Within PET-OMat-S (machine-learned potential), Cu4SnSiS6 (Cm) (-3.6% biaxial strain in the (001) plane) is found to have an average volume per atom of 18.2 A^3/atom.
Within DFT-PBEsol, In2TeN (#123) is found to have an average volume per atom of 21.9 A^3/atom.
Within OFR2, TaNi2Si2 (#139) is found to have an average volume per atom of 12.6 A^3/atom.
Within r²SCAN+SOC, WCu (P-1) is found to have an average volume per atom of 13.9 A^3/atom.